First-principles data

r2SCAN+D3(BJ) predicts that monoclinic SbSeS (Cm) has a direction-averaged hole mass m_h (harmonic mean) of 0.534 mₑ and a max. Γ phonon freq. (computed cell) of 374.6 cm-1.
GFN1-xTB (tight binding) predicts that orthorhombic B3N2P (C222) has a direction-averaged hole mass m_h (harmonic mean) of 0.536 mₑ, an arithmetic mean of the Voigt and Reuss shear moduli of 223.8 GPa, a VRH Young's modulus of 527.1 GPa, a Poisson's ratio (Voigt–Reuss–Hill average) of 0.178 and a Vickers hardness (empirical model) of 33.80 GPa.
DFT-PBEsol predicts that trigonal KIrS2 (P-3m1) has a direction-averaged hole mass m_h (harmonic mean) of 0.910 mₑ, an arithmetic mean of the Voigt and Reuss shear moduli of 41.66 GPa, a VRH Young's modulus of 106.1 GPa, a stiffness matrix element C11 of 165.6 GPa and a stiffness matrix element C12 of 59.24 GPa.
WC gives orthorhombic Cs2Rb2Br3I (Cmmm) (remark: doubtful) a direction-averaged hole mass m_h (harmonic mean) of 1.952 mₑ.
DFT-PBEsol predicts that monoclinic InSbS (P2_1/m) has a direction-averaged hole mass m_h (harmonic mean) of 0.439 mₑ, an arithmetic mean of the Voigt and Reuss shear moduli of 19.03 GPa, a VRH Young's modulus of 47.21 GPa, a Poisson's ratio (Voigt–Reuss–Hill average) of 0.241 and an aggregate compressional wave velocity V_P of 3.152 km s⁻¹.
DFT-PBEsol gives MgGeF4 (Amm2) a direction-averaged hole mass m_h (harmonic mean) of 2.130 mₑ.
DFT (r2SCAN) predicts that CsKCdS2 (P3m1) has a direction-averaged hole mass m_h (harmonic mean) of 2.308 mₑ.
r2SCAN+D3(BJ)-ATM gives rhombohedral K3AuSeS (R3c) a direction-averaged hole mass m_h (harmonic mean) of 2.814 mₑ.
DFT (r2SCAN) predicts that rhombohedral CaMnSi2O6 (R-3) (remark: doubtful) has a direction-averaged hole mass m_h (harmonic mean) of 5.468 mₑ.
r2SCAN+D3(BJ)-ATM gives monoclinic K2CaHfS4 (P2/m) a direction-averaged hole mass m_h (harmonic mean) of 0.597 mₑ.
mTASK predicts that ZrPtPb (F-43m) has a direction-averaged hole mass m_h (harmonic mean) of 0.255 mₑ.
DFT-PBEsol predicts that tetragonal Li2AgPO4 (I-42m) (remark: doubtful) has a direction-averaged hole mass m_h (harmonic mean) of 1.543 mₑ.
PBEsol+SOC gives rhombohedral MgHfSe3 (R-3) a direction-averaged hole mass m_h (harmonic mean) of 0.330 mₑ.
optB88-vdW gives hexagonal LiICl2 (P6_3/mmc) a direction-averaged hole mass m_h (harmonic mean) of 0.933 mₑ.
MS1 predicts that Ba2GaTaO6 (Fm-3m) (remark: doubtful) has a direction-averaged hole mass m_h (harmonic mean) of 1.327 mₑ.
DFT-PBEsol gives orthorhombic MgZn3STe2Se (Pmm2) a direction-averaged hole mass m_h (harmonic mean) of 0.274 mₑ, an arithmetic mean of the Voigt and Reuss shear moduli of 21.94 GPa, a VRH Young's modulus of 57.93 GPa, a max. Γ phonon freq. (computed cell) of 292.5 cm-1, an energy of mixing ΔE_mix (reference states: MgZn3SSe3 and MgZn3STe3, both in space group Pmm2) of 6.794 meV/atom and a Poisson's ratio (Voigt–Reuss–Hill average) of 0.320.
DFT (r2SCAN) predicts that cubic BaSrY4O8 (F-43m) has a direction-averaged hole mass m_h (harmonic mean) of 1.605 mₑ, a max. Γ phonon freq. (computed cell) of 569.1 cm-1 and an energy of mixing ΔE_mix (reference states: BaY2O4 and SrY2O4, both in space group Fd-3m) of 2.938 meV/atom.
AM05 gives tetragonal Rb2TlPO4 (I-42m) (remark: doubtful) a direction-averaged hole mass m_h (harmonic mean) of 3.171 mₑ.
DFT (LDA) predicts that orthorhombic Rb2AuBi (Cmcm) has a direction-averaged hole mass m_h (harmonic mean) of 1.706 mₑ, an arithmetic mean of the Voigt and Reuss shear moduli of 6.62 GPa, a VRH Young's modulus of 18.00 GPa, a Poisson's ratio (Voigt–Reuss–Hill average) of 0.359 and an aggregate compressional wave velocity V_P of 2.098 km s⁻¹.
WC gives NaGaSe2 (I4/mcm) a direction-averaged hole mass m_h (harmonic mean) of 0.589 mₑ and a max. Γ phonon freq. (computed cell) of 280.1 cm-1.
DFT-PBEsol gives tetragonal HfZrGe2O8 (I-4m2) a direction-averaged hole mass m_h (harmonic mean) of 2.360 mₑ, an arithmetic mean of the Voigt and Reuss shear moduli of 87.03 GPa, a VRH Young's modulus of 229.3 GPa, a max. Γ phonon freq. (computed cell) of 887.0 cm-1, an energy of mixing ΔE_mix (reference states: ZrGeO4 and HfGeO4, both in space group I41/amd) of 0.140 meV/atom and a Poisson's ratio (Voigt–Reuss–Hill average) of 0.317.
EV93 gives monoclinic Li4AgAu3S4 (C2/m) a direction-averaged hole mass m_h (harmonic mean) of 0.477 mₑ.
DFT-PBEsol predicts that Tl2AlH5 (P4/mmm) (remark: doubtful) has a direction-averaged hole mass m_h (harmonic mean) of 0.323 mₑ.
PBEsol+U gives orthorhombic LiTiNO (Pmmn) a direction-averaged hole mass m_h (harmonic mean) of 0.387 mₑ.